With r2SCAN, we obtain for CaIrZn3 in Pnma an energy of formation of -0.3 eV/atom.
With r2SCAN+U, we obtain for KV4O9 in Pc, #7 an energy of formation of -2.4 eV/atom.
With HSE06+D3, we obtain for Tm3Ga5O12 garnet an energy of formation of -2.8 eV/atom.
Calculations on InAl2P3 in Cc, #9 with r2SCAN+rVV10 yield an energy of formation of -0.6 eV/atom.
Calculations on FeSn4 in P4/mmm, #123 with r2SCAN yield an energy of formation of 0.1 eV/atom.
With r2SCAN+rVV10, we obtain for Ca3Ga3N5 in P-1, #2 an energy of formation of -0.9 eV/atom.
Calculations on Bi7PtSb24S48 in P1, #1 with r2SCAN+rVV10 yield an energy of formation of -0.3 eV/atom.
With r2SCAN, we obtain for ScRhAl in I4mm an energy of formation of -0.9 eV/atom.
With r2SCAN+rVV10, we obtain for La2PdI2 in R-3m, #166 an energy of formation of -1.3 eV/atom.
Calculations on Hf2BBi in P63/mmc, #194 with PBEsol yield an energy of formation of -0.5 eV/atom.
With HSE06, we obtain for Ca4As2S in I-42d, #122 an energy of formation of -1.6 eV/atom.
Calculations on HfFeAl in Amm2, #38 with r2SCAN yield an energy of formation of -0.4 eV/atom.
Calculations on Sr8Pt7TiTe8O48 in P312, #149 with r2SCANh yield an energy of formation of -1.7 eV/atom.
Calculations on farringtonite-type Co3(PO4)2 in P21/c, #14 with HSE06 yield an energy of formation of -2.1 eV/atom.
With r2SCAN, we obtain for alpha-Ag3VO4 an energy of formation of -1.3 eV/atom.
Calculations on ScInTe3 in Cmc21, #36 with r2SCAN yield an energy of formation of -0.9 eV/atom.
Calculations on RuCu2Zn5 in I4/mmm with r2SCAN yield an energy of formation of -0.1 eV/atom.
With r2SCAN+U, we obtain for Ca12YFe3Al4Zr8Si4O48 in C2 an energy of formation of -3.4 eV/atom.
Calculations on NaTbSi2O6 in P-1 with r2SCAN+rVV10 yield an energy of formation of -3.2 eV/atom.
Calculations on Cs2CaCl4 in I4/mmm, #139 with r2SCAN+rVV10 yield an energy of formation of -2.6 eV/atom.
With r2SCAN, we obtain for HfZn4 in Imma an energy of formation of -0.2 eV/atom.
With PBEsol, we obtain for TiCrC2 in R-3m, #166 an energy of formation of -0.4 eV/atom.
With HSE06, we obtain for Ag2BeSnS4 in I-4, #82 an energy of formation of -0.5 eV/atom.
With r2SCAN+rVV10, we obtain for Ca2Pt3O8 in R-3m, #166 an energy of formation of -1.6 eV/atom.